Computed values

We ran MS0 on intermetallic Au2Cu2SnBi [Cmcm] and found that its DOS within ~0.4 eV of E_F is 0.342 states/eV per atom.
We ran GGA-PBEsol on TlInCuCl2Br2 [Cmcm] and found that its DOS within ~0.4 eV of E_F is 0.428 states/eV per atom.
We ran AM05 on ZrCr2AlC2 (zirconium chromium aluminum carbide) [P6_3/mmc] (same cell size and shape as TiCr2AlC2) and found that its DOS within ~0.4 eV of E_F is 0.800 states/eV per atom.
When SnPb5Se4Te2 [Pm] is calculated with BLYP, the DOS within ~0.4 eV of E_F is 0.249 states/eV per atom.
When intermetallic MnAg8Cu2 [C2/m] is calculated with r²SCAN, the DOS within ~0.4 eV of E_F is 0.292 states/eV per atom, the spin polarization P close to the Fermi level is -9.30 % and the largest local spin magnetic moment μ_spin is 4.413 Bohr magnetons.
When Ni12AlP3 (nickel aluminum phosphide) [P4/mmm] (under an applied pressure of 3 GPa) is calculated with HSE, the DOS within ~0.4 eV of E_F is 0.391 states/eV per atom.
We ran HSE on Pb3Nb2SnO9 (lead niobium tin oxide) [P-3m1] and found that its DOS within ~0.4 eV of E_F is 0.303 states/eV per atom.
When Fe2Co2Pd4As3P [Fmm2] (+3.6% shear strain between [010] and [001]) is calculated with GGA-PBEsol, the DOS within ~0.4 eV of E_F is 0.840 states/eV per atom, the energy relative to the unstrained structure is 1.561 meV/atom and the shear stress τ is 1.096 GPa.
We ran MS1 on Nb3WTi2C6 (niobium tungsten titanium carbide) [P-3m1] and found that its DOS within ~0.4 eV of E_F is 0.336 states/eV per atom.
When intermetallic Pd9AuSn2 [P4/mmm] is calculated with GGA-PBEsol, the DOS within ~0.4 eV of E_F is 0.784 states/eV per atom, the polycrystalline shear modulus in the Voigt-Reuss-Hill approximation is 43.80 GPa, the VRH-averaged elastic modulus E is 121.8 GPa, the elastic stiffness coefficient c11 is 211.8 GPa, the elastic stiffness coefficient c12 is 172.9 GPa and the elastic stiffness coefficient c13 is 167.1 GPa.
When Hf3TiO2 (hafnium titanium oxide) [C2/m] is calculated with r²SCAN, the DOS within ~0.4 eV of E_F is 0.376 states/eV per atom.
We ran rVV10 on AgSb2Br12 [P-1] (+1.2% isotropic strain within the (001) plane) and found that its DOS within ~0.4 eV of E_F is 0.620 states/eV per atom, its energy relative to the unstrained structure is 0.485 meV/atom and its mean biaxial stress (tension positive) is 0.257 GPa.
When intermetallic CaMg3Hf4Co6 [Pm] is calculated with vdW-DF2 (remark: doubtful: the average over energy may be far from the value at the Fermi level itself, and can even change the other way), the DOS within ~0.4 eV of E_F is 0.785 states/eV per atom.
When CuPbF6 (copper lead fluoride) [R-3] is calculated with GGA-PBEsol, the DOS within ~0.4 eV of E_F is 0.267 states/eV per atom, the spin polarization P close to the Fermi level is -96.52 % and the largest local spin magnetic moment μ_spin is 0.762 Bohr magnetons.
We ran r²SCAN on CrHgTe4 [P2/m] and found that its DOS within ~0.4 eV of E_F is 0.413 states/eV per atom and its largest local spin magnetic moment μ_spin is 3.039 Bohr magnetons.
We ran AM05 on IrNi3Au6Al2 [P3m1] and found that its DOS within ~0.4 eV of E_F is 0.678 states/eV per atom.
We ran r²SCAN on Al4Ti8CN3 [P-3m1] (-1% uniaxial strain parallel to [1-100]) and found that its DOS within ~0.4 eV of E_F is 0.416 states/eV per atom, its energy relative to the unstrained structure is 1.320 meV/atom and its uniaxial stress (tension positive) is -3.078 GPa.
When Co2Pt5SiGe3 [P3m1] is calculated with DFT-LDA, the DOS within ~0.4 eV of E_F is 0.546 states/eV per atom.
When Ag3Mn3VS8 (silver manganese vanadium sulfide) [R-3m] (same cell size and shape as Ag3Mn3VSe8) is calculated with r²SCAN, the DOS within ~0.4 eV of E_F is 0.366 states/eV per atom, the spin polarization P close to the Fermi level is 97.62 % and the largest local spin magnetic moment μ_spin is 4.100 Bohr magnetons.
When intermetallic EuIn2 [Imma] (same cell size and shape as EuCd2) is calculated with r²SCAN, the DOS within ~0.4 eV of E_F is 1.254 states/eV per atom, the spin polarization P close to the Fermi level is 68.75 % and the largest local spin magnetic moment μ_spin is 6.610 Bohr magnetons.
When SnZn5Se4Te2 [Pmm2] is calculated with GGA-PBEsol, the DOS within ~0.4 eV of E_F is 0.337 states/eV per atom.
When Hf3VS4Se4 [P-3m1] is calculated with rev-vdW-DF2, the DOS within ~0.4 eV of E_F is 0.300 states/eV per atom, the spin polarization P close to the Fermi level is 49.91 % and the largest local spin magnetic moment μ_spin is 1.191 Bohr magnetons.
We ran mBEEF on Sr3Cr2O8 (strontium chromium oxide) [R-3m] (+1.5% uniaxial strain parallel to [0001]) and found that its DOS within ~0.4 eV of E_F is 0.382 states/eV per atom, its spin polarization P close to the Fermi level is 100 % and its largest local spin magnetic moment μ_spin is 1.021 Bohr magnetons.
We ran GGA-PBEsol on Hf4GaO8 (hafnium gallium oxide) [F-43m] (-0.5% isotropic strain within the (001) plane) and found that its DOS within ~0.4 eV of E_F is 0.225 states/eV per atom, its energy relative to the unstrained structure is 0.276 meV/atom and its mean biaxial stress (tension positive) is -0.582 GPa.